Calculations on amorphous solid Ru<sub>65</sub>Zr<sub>35</sub> (liquid-quenched) with DFT-PBEsol (remark: a learned potential made the glass) yield a shortest distance from Zr to the nearest Zr of 2.82 Å, a shortest distance from Zr to the nearest Ru of 2.42 Å and a shortest distance from Ru to the nearest Ru of 2.33 Å.